Calculations on LuWSe2Br3 (P3) with r²SCAN+rVV10 yield a ρ_calc of 6.51 g/cm³, an energy relative to competing phases of 19 meV per atom and a crystal binding energy relative to isolated atoms of 4.68 eV atom⁻¹. With r2SCAN, we obtain for ScP3O8F2 (P1) a ρ_calc of 2.63 g/cm³, an energy relative to competing phases of -10 meV per atom and a crystal binding energy relative to isolated atoms of 5.53 eV atom⁻¹. Calculations on CsSe4Y (P4/nbm) with r²SCAN+rVV10 yield a ρ_calc of 5.10 g/cm³, an energy relative to competing phases of -13 meV per atom and a crystal binding energy relative to isolated atoms of 4.04 eV atom⁻¹. Calculations on CaIrZnH6 (F-43m) with r2SCAN yield a ρ_calc of 5.82 g/cm³, an energy relative to competing phases of 187 meV per atom, a crystal binding energy relative to isolated atoms of 3.01 eV atom⁻¹ and a Fermi-level density of states of 0.11 per eV per atom. With r2SCAN, we obtain for As2PbZn2 (P-3m1) a ρ_calc of 7.32 g/cm³, an energy relative to competing phases of -15 meV per atom, a crystal binding energy relative to isolated atoms of 2.50 eV atom⁻¹ and a Fermi-level density of states of 0.05 per eV per atom. With r2SCAN, we obtain for BaBiCuS3 (Cmcm) a ρ_calc of 5.81 g/cm³, an energy relative to competing phases of -9 meV per atom and a crystal binding energy relative to isolated atoms of 3.94 eV atom⁻¹. With rev-vdW-DF2, we obtain for PbPdO2 (Imma) a ρ_calc of 9.38 g/cm³ and an energy relative to competing phases of -19 meV per atom. Calculations on BeClHS (Cc) with r2SCAN yield a ρ_calc of 1.89 g/cm³. With r2SCAN, we obtain for FeSe2Tl (C2/m) a ρ_calc of 6.38 g/cm³ and a crystal binding energy relative to isolated atoms of 3.44 eV atom⁻¹. With r2SCAN, we obtain for Ba2ZrS4 (I4/mmm) a ρ_calc of 4.18 g/cm³, an energy relative to competing phases of -3 meV per atom and a crystal binding energy relative to isolated atoms of 5.31 eV atom⁻¹. With r2SCAN, we obtain for CdS2Ta (P6_3/mmc) a ρ_calc of 7.21 g/cm³, an energy relative to competing phases of 34 meV per atom, a crystal binding energy relative to isolated atoms of 4.67 eV atom⁻¹ and a Fermi-level density of states of 0.45 per eV per atom. With r²SCAN+rVV10, we obtain for AgCl6Rb2Sc (Fm-3m) a ρ_calc of 3.28 g/cm³, an energy relative to competing phases of 1 meV per atom and a crystal binding energy relative to isolated atoms of 3.81 eV atom⁻¹. Calculations on As2Au2Cs3Cu (C2/m) with r2SCAN yield a ρ_calc of 6.43 g/cm³, an energy relative to competing phases of -2 meV per atom and a crystal binding energy relative to isolated atoms of 2.85 eV atom⁻¹. With r2SCAN, we obtain for As3Ga4Ge (P-43m) a ρ_calc of 5.22 g/cm³, a crystal binding energy relative to isolated atoms of 3.25 eV atom⁻¹ and a Fermi-level density of states of 0.396 per eV per atom. With r2SCAN, we obtain for Nb3Ga2 (P4/mbm) a ρ_calc of 8.30 g/cm³, an energy relative to competing phases of -34 meV per atom, a crystal binding energy relative to isolated atoms of 5.44 eV atom⁻¹ and a Fermi-level density of states of 0.37 per eV per atom. With r2SCAN, we obtain for Li5B2H2 (P-6m2) a ρ_calc of 0.93 g/cm³, an energy relative to competing phases of 85 meV per atom, a crystal binding energy relative to isolated atoms of 3.01 eV atom⁻¹ and a Fermi-level density of states of 0.22 per eV per atom. With r2SCAN, we obtain for Ag2AlLi (Fm-3m) a ρ_calc of 6.68 g/cm³, an energy relative to competing phases of -31 meV per atom, a crystal binding energy relative to isolated atoms of 2.95 eV atom⁻¹ and a Fermi-level density of states of 0.26 per eV per atom. With r2SCAN, we obtain for NbO4Tl3 (P6_3) a ρ_calc of 6.53 g/cm³, an energy relative to competing phases of 23 meV per atom and a crystal binding energy relative to isolated atoms of 4.71 eV atom⁻¹. Calculations on AuGe2SbTe4 (Cmmm) with r²SCAN+rVV10 yield a ρ_calc of 7.61 g/cm³, an energy relative to competing phases of 71 meV per atom, a crystal binding energy relative to isolated atoms of 3.11 eV atom⁻¹ and a Fermi-level density of states of 0.25 per eV per atom. Calculations on 1T-Te2Zr with r2SCAN yield a ρ_calc of 5.89 g/cm³, an energy relative to competing phases of -86 meV per atom, a crystal binding energy relative to isolated atoms of 4.48 eV atom⁻¹ and a Fermi-level density of states of 0.14 per eV per atom. Experiment gives it a density of 6.38 g/cm³ and a cohesive energy of 4.58 eV per atom (heats of formation). Calculations on AuCsRb (C2/m) with r2SCAN yield a ρ_calc of 3.99 g/cm³ and a crystal binding energy relative to isolated atoms of 1.85 eV atom⁻¹. With r2SCAN, we obtain for AlGaN2Ti4 (P-6m2) a ρ_calc of 5.06 g/cm³, an energy relative to competing phases of 0 meV per atom, a crystal binding energy relative to isolated atoms of 5.65 eV atom⁻¹ and a Fermi-level density of states of 0.44 per eV per atom. With r2SCAN, we obtain for BiO6Sr2Ta (P2_1/c) a ρ_calc of 7.47 g/cm³, an energy relative to competing phases of 31 meV per atom and a crystal binding energy relative to isolated atoms of 5.86 eV atom⁻¹. Calculations on pyrochlore Ge2Lu2O7 with r2SCAN yield a ρ_calc of 8.53 g/cm³, an energy relative to competing phases of -41 meV per atom and a crystal binding energy relative to isolated atoms of 6.14 eV atom⁻¹.